Simulation summary

Formula; Space group; Functional; net spin moment [μ_B/atom]
GeVTe₃; R3̄; r²SCAN+rVV10; 0.00